DFT results

Calculations on Ag_Pt (site 3 of 4) in Pt2PbO4 (P-1, triclinic) (1 in 8) with PBEsol yield a density of states N(E) averaged over approximately EF ± 0.4 eV of 0.340 states/eV per atom.
With revTPSS, we obtain for RhCu2Ag (P2/m) a density of states N(E) averaged over approximately EF ± 0.4 eV of 0.672 states/eV per atom.
Calculations on LaCuPt4 (Cmmm) with r²SCAN yield a density of states N(E) averaged over approximately EF ± 0.4 eV of 0.561 states/eV per atom and an alloy formation enthalpy from the P6/mmm parent compounds LaCu5 and LaPt5 of -87.64 meV per atom.
Calculations on Pd with PBEsol yield a density of states N(E) averaged over approximately EF ± 0.4 eV of 1.616 states/eV per atom.
With revPBE, we obtain for V_Pt (q = 0) (site 2 of 2) in TiPt3 (Cmmm, orthorhombic) (under -0.5% of biaxial strain in the (110) plane, 32-atom cell) (remark: doubtful) a density of states N(E) averaged over approximately EF ± 0.4 eV of 0.514 states/eV per atom.
Calculations on pyrite PdSe2 with PBEsol yield a density of states N(E) averaged over approximately EF ± 0.4 eV of 0.580 states/eV per atom.
Calculations on Zr2TiNb3 (P-6m2, hexagonal) with optB88-vdW yield a density of states N(E) averaged over approximately EF ± 0.4 eV of 1.357 states/eV per atom.
With optB86b-vdW, we obtain for Cl_Te (next to 2 Hf and 1 Sn) in HfSnTe4 (Imma, orthorhombic) (6.25% Cl) (remark: doubtful: the k-mesh, or the interpolation on it, may be too coarse) a density of states N(E) averaged over approximately EF ± 0.4 eV of 0.444 states/eV per atom.
With r²SCAN, we obtain for Hf_i (q = 0) in ordered Hf0.8Zr0.2C (C2/m, monoclinic) (30-atom cell) a density of states N(E) averaged over approximately EF ± 0.4 eV of 0.204 states/eV per atom.
With PBEsol, we obtain for Nb substituting for Zr in ZrTiN2 (C2/m) (25% Nb) a density of states N(E) averaged over approximately EF ± 0.4 eV of 0.399 states/eV per atom.
Calculations on V_Cu (q = 0) in IrCuAl4 (R-3m, rhombohedral) (24-atom cell) with r²SCAN yield a density of states N(E) averaged over approximately EF ± 0.4 eV of 0.349 states/eV per atom.
With PBEsol, we obtain for TaNbCN (P3m1, trigonal) a density of states N(E) averaged over approximately EF ± 0.4 eV of 0.380 states/eV per atom.
With r²SCAN, we obtain for F substituting for B (site 2 of 2) in ThCr2B6 (Immm) (8.33% F) a density of states N(E) averaged over approximately EF ± 0.4 eV of 0.425 states/eV per atom.
With PBEsol, we obtain for a neutral Al-on-Cu antisite in CuInAlO4 (R3m) (28-atom cell) (remark: doubtful) a density of states N(E) averaged over approximately EF ± 0.4 eV of 0.238 states/eV per atom and a spin polarisation in the vicinity of the Fermi level of -76.82 %.
Calculations on V_Nb (q = 0) in NbMoRu6 (P4/mmm, tetragonal) (under +2% of biaxial strain in the (001) plane, 32-atom cell) with LAK yield a density of states N(E) averaged over approximately EF ± 0.4 eV of 1.129 states/eV per atom.
With PBE, we obtain for Ag substituting for Ni in NiTi (P21/m) (under -1.5% of biaxial strain in the (010) plane, 12.5% Ag) a density of states N(E) averaged over approximately EF ± 0.4 eV of 1.016 states/eV per atom.
With PBEsol, we obtain for ordered SnS1.25Te0.25Se0.5 (Cm, monoclinic) a density of states N(E) averaged over approximately EF ± 0.4 eV of 0.179 states/eV per atom.
Calculations on V_N (q = 0) in ScTaN2 (P6_3/mmc, hexagonal) (32-atom cell) with PBE yield a density of states N(E) averaged over approximately EF ± 0.4 eV of 0.168 states/eV per atom.
Calculations on NbW3Se8 (Pmm2) with LDA yield a density of states N(E) averaged over approximately EF ± 0.4 eV of 0.301 states/eV per atom.
With PBE, we obtain for Fe3Co4Ni (Amm2, orthorhombic) a density of states N(E) averaged over approximately EF ± 0.4 eV of 1.080 states/eV per atom, a spin polarisation in the vicinity of the Fermi level of -46.41 % and a maximum spin magnetic moment on a single atom of 2.544 μ_B.
With PBE+D3(BJ), we obtain for Ta_W in NbWS2Se2 (P3m1, trigonal) (1 in 4) (remark: doubtful) a density of states N(E) averaged over approximately EF ± 0.4 eV of 0.503 states/eV per atom.
Calculations on MnFeSb (P-62m) with revTPSS yield a density of states N(E) averaged over approximately EF ± 0.4 eV of 0.626 states/eV per atom, a spin polarisation in the vicinity of the Fermi level of -12.76 % and a maximum spin magnetic moment on a single atom of 3.413 μ_B.
Calculations on trogtalite (CoSe2) with PBE yield a density of states N(E) averaged over approximately EF ± 0.4 eV of 0.584 states/eV per atom, a spin polarisation in the vicinity of the Fermi level of 13.06 % and a maximum spin magnetic moment on a single atom of 0.711 μ_B.
With r2SCAN+SOC, we obtain for ordered Ta0.5Nb0.5C (R-3m, rhombohedral) a density of states N(E) averaged over approximately EF ± 0.4 eV of 0.329 states/eV per atom.